{"compound": "NbWS₃Se", "space_group": "P1, triclinic", "system": "neutral sulfur vacancy (V(S)) (site 6 of 6), 24-atom cell", "method": "r²SCAN+D3(BJ)", "mean outward shift of the defect site's first shell of neighbours [Å]": -0.147, "largest shift of a host atom [Å]": 0.194}
{"compound": "antimony selenobromide", "space_group": "Pnma, orthorhombic", "system": "neutral selenium-on-bromine antisite defect (Se(Br)), 24-atom cell", "method": "PBE+D3(BJ)", "mean outward shift of the defect site's first shell of neighbours [Å]": -0.157, "largest shift of a host atom [Å]": 0.159}
{"compound": "MgSn₂O₃", "space_group": "P2₁/m, monoclinic", "system": "neutral magnesium-on-tin antisite defect (Mg(Sn)) (site 1 of 2), 24-atom cell", "method": "PBE+D3(BJ)", "mean outward shift of the defect site's first shell of neighbours [Å]": -0.005, "largest shift of a host atom [Å]": 0.053}
{"compound": "ordered In₀.₇₅Ga₀.₂₅P", "space_group": "Cm, monoclinic", "system": "neutral indium-on-gallium antisite defect (In(Ga)), 32-atom cell", "method": "DFT-r2SCAN", "mean outward shift of the defect site's first shell of neighbours [Å]": 0.126, "largest shift of a host atom [Å]": 0.147}
{"compound": "ordered Sn₀.₅Ge₁.₅SiN₄", "space_group": "R3m, rhombohedral", "system": "neutral nitrogen vacancy (V(N)) (next to 3 Ge and 1 Sn), 28-atom cell", "method": "DFT-PBEsol", "mean outward shift of the defect site's first shell of neighbours [Å]": -0.081, "largest shift of a host atom [Å]": 0.395}
{"compound": "TiTaRu2", "space_group": "P4/mmm", "system": "neutral Ru-on-Ta antisite, 32-atom cell", "method": "DFT-PBEsol", "mean outward shift of the defect site's first shell of neighbours [Å]": -0.022, "largest shift of a host atom [Å]": 0.222}
{"compound": "TiP-type HfP", "space_group": "P63/mmc", "system": "neutral Hf vacancy, 32-atom cell", "method": "DFT-r2SCAN", "mean outward shift of the defect site's first shell of neighbours [Å]": -0.033, "largest shift of a host atom [Å]": 0.113}
{"compound": "YScTa₂O₈", "space_group": "P2, monoclinic", "system": "neutral oxygen vacancy (V(O)) (next to 1 Sc, 1 Ta and 1 Y), 24-atom cell", "method": "DFT-PBE", "mean outward shift of the defect site's first shell of neighbours [Å]": -0.021, "largest shift of a host atom [Å]": 0.110}
{"compound": "HfSSe", "space_group": "P3m1, trigonal", "system": "neutral selenium-on-sulfur antisite defect (Se(S)), 27-atom cell", "method": "PBE+D3(BJ)", "mean outward shift of the defect site's first shell of neighbours [Å]": 0.023, "largest shift of a host atom [Å]": 0.023}
{"compound": "Al₂NP", "space_group": "P3m1, trigonal", "system": "neutral phosphorus vacancy (V(P)), under -2% of biaxial strain in the (0001) plane (on the ordered crystal's own axes), 36-atom cell", "method": "DFT-PBEsol", "mean outward shift of the defect site's first shell of neighbours [Å]": -0.208, "largest shift of a host atom [Å]": 0.332}
{"compound": "arsenic", "space_group": "Cmce, orthorhombic", "system": "neutral vacancy (V(As)), 24-atom cell", "method": "PBE+D3(BJ)", "mean outward shift of the defect site's first shell of neighbours [Å]": -0.428, "largest shift of a host atom [Å]": 0.698}
{"compound": "SnC", "space_group": "P63mc", "system": "neutral Sn vacancy (site 2 of 2), 32-atom cell", "method": "DFT-PBEsol", "mean outward shift of the defect site's first shell of neighbours [Å]": 0.215, "largest shift of a host atom [Å]": 0.230}
{"compound": "ZnSnN2", "space_group": "R3m", "system": "neutral Zn vacancy, 28-atom cell", "method": "DFT-PBE", "mean outward shift of the defect site's first shell of neighbours [Å]": 0.190, "largest shift of a host atom [Å]": 0.232}
{"compound": "ordered BaZr₀.₅Ti₀.₅O₃", "space_group": "Fm3̄m, cubic", "system": "neutral oxygen vacancy (V(O)), 30-atom cell", "method": "DFT-PBEsol", "mean outward shift of the defect site's first shell of neighbours [Å]": 0.075, "largest shift of a host atom [Å]": 0.092}
{"compound": "KTaO3", "space_group": "Pm-3m", "system": "neutral O vacancy, 35-atom cell", "method": "DFT-PBEsol", "mean outward shift of the defect site's first shell of neighbours [Å]": 0.134, "largest shift of a host atom [Å]": 0.134}
{"compound": "NiTi2", "space_group": "Fm-3m", "system": "neutral Ti vacancy, 24-atom cell", "method": "DFT-PBEsol", "mean outward shift of the defect site's first shell of neighbours [Å]": 0.110, "largest shift of a host atom [Å]": 0.188}
{"compound": "ordered In₀.₅Ga₀.₅P₀.₇₅As₀.₂₅", "space_group": "Pmm2, orthorhombic", "system": "neutral indium vacancy (V(In)) (next to 2 As and 2 P), 32-atom cell", "method": "DFT-PBEsol", "mean outward shift of the defect site's first shell of neighbours [Å]": -0.370, "largest shift of a host atom [Å]": 0.575}
{"compound": "Mg₂Ti₃O₈", "space_group": "P6₃mc, hexagonal", "system": "neutral magnesium vacancy (V(Mg)) (6-fold site), 26-atom cell", "method": "DFT-PBEsol", "mean outward shift of the defect site's first shell of neighbours [Å]": 0.123, "largest shift of a host atom [Å]": 0.170}
{"compound": "FeCo2PtNi4", "space_group": "P-4m2", "system": "neutral Co-on-Fe antisite, 32-atom cell", "method": "DFT-PBEsol", "mean outward shift of the defect site's first shell of neighbours [Å]": -0.008, "largest shift of a host atom [Å]": 0.017}
{"compound": "Au₂In₃Sn", "space_group": "R3m, rhombohedral", "system": "neutral tin-on-indium antisite defect (Sn(In)) (site 2 of 3), 24-atom cell", "method": "DFT-PBEsol", "mean outward shift of the defect site's first shell of neighbours [Å]": 0.002, "largest shift of a host atom [Å]": 0.023}
{"compound": "Ba₂CuScO₄", "space_group": "P4/mmm, tetragonal", "system": "neutral copper vacancy (V(Cu)), 32-atom cell", "method": "DFT-PBEsol", "mean outward shift of the defect site's first shell of neighbours [Å]": 0.160, "largest shift of a host atom [Å]": 0.160}
{"compound": "Nb₃Rh", "space_group": "Pm3̄n, cubic", "system": "neutral niobium vacancy (V(Nb)), 32-atom cell", "method": "DFT-PBEsol", "mean outward shift of the defect site's first shell of neighbours [Å]": -0.027, "largest shift of a host atom [Å]": 0.168}
{"compound": "ordered Mg₀.₂Cd₀.₈Se", "space_group": "Cm, monoclinic", "system": "neutral magnesium-on-cadmium antisite defect (Mg(Cd)) (site 3 of 4), 30-atom cell", "method": "DFT-PBE", "mean outward shift of the defect site's first shell of neighbours [Å]": -0.073, "largest shift of a host atom [Å]": 0.080}
{"compound": "Ru2CoNiAl4", "space_group": "R-3m", "system": "neutral Co-on-Ru antisite, 32-atom cell", "method": "DFT-PBE", "mean outward shift of the defect site's first shell of neighbours [Å]": -0.029, "largest shift of a host atom [Å]": 0.036}
{"compound": "wurtzite boron nitride", "system": "neutral nitrogen vacancy (V(N)), 36-atom cell", "method": "DFT-PBEsol", "mean outward shift of the defect site's first shell of neighbours [Å]": 0.033, "largest shift of a host atom [Å]": 0.092}
{"compound": "YSc2In2N5", "space_group": "Cm", "system": "neutral Sc vacancy (site 2 of 2), 30-atom cell", "method": "DFT-PBEsol", "mean outward shift of the defect site's first shell of neighbours [Å]": 0.176, "largest shift of a host atom [Å]": 0.228}
{"compound": "ScCu₂AlO₄", "space_group": "P2/m, monoclinic", "system": "neutral copper-on-scandium antisite defect (Cu(Sc)), 32-atom cell", "method": "DFT-PBE", "mean outward shift of the defect site's first shell of neighbours [Å]": -0.007, "largest shift of a host atom [Å]": 0.071}
{"compound": "ordered Ta₀.₅Nb₀.₅Co₂", "space_group": "F4̄3m, cubic", "system": "neutral tantalum vacancy (V(Ta)), 24-atom cell", "method": "DFT-PBE", "mean outward shift of the defect site's first shell of neighbours [Å]": -0.046, "largest shift of a host atom [Å]": 0.315}
{"compound": "NbMo₂SnS₈", "space_group": "P6̄m2, hexagonal", "system": "neutral molybdenum vacancy (V(Mo)), 36-atom cell", "method": "PBE+D3(BJ)", "mean outward shift of the defect site's first shell of neighbours [Å]": 0.187, "largest shift of a host atom [Å]": 0.469}
{"compound": "m-gallium telluride", "system": "neutral tellurium vacancy (V(Te)) (site 3 of 3), 36-atom cell", "method": "PBE+D3(BJ)", "mean outward shift of the defect site's first shell of neighbours [Å]": -0.178, "largest shift of a host atom [Å]": 0.703}
{"compound": "Hf₂TiVO₈", "space_group": "P2/m, monoclinic", "system": "neutral vanadium-on-hafnium antisite defect, 24-atom cell", "method": "DFT-PBEsol", "mean outward shift of the defect site's first shell of neighbours [Å]": -0.118, "largest shift of a host atom [Å]": 0.143}
{"compound": "ordered AlSb₀.₂₅As₀.₇₅", "space_group": "P4̄3m, cubic", "system": "neutral aluminum-on-arsenic antisite defect (Al(As)), 32-atom cell", "method": "DFT-PBE", "mean outward shift of the defect site's first shell of neighbours [Å]": 0.085, "largest shift of a host atom [Å]": 0.194}